compound	space group	functional	ΔHf [eV atom⁻¹]
tetragonal NiRb2Cl5	I4mm	PBEsol	-1.33